Computed values

YZr3Mn4Fe16 [P-43m] by r2SCAN => net spin moment 2.07 μB/atom
ScZrNb3C3N2 [No. 160] by r2SCAN => net spin moment 0.00 μB/atom
BaSrRuH6 [No. 216] by r2SCAN => net spin moment 0.00 μB/atom
SrAl2GeO6 [No. 14] by r2SCAN => net spin moment 0.00 μB/atom
ZrTa2O7 [C2] by r2SCAN => net spin moment 0.00 μB/atom
ZnAlON [No. 33] by r2SCAN => net spin moment 0.00 μB/atom
CaNiO3 [No. 63] by r2SCAN => net spin moment 0.00 μB/atom
PdAu2Be3 [No. 63] by r2SCAN => net spin moment 0.00 μB/atom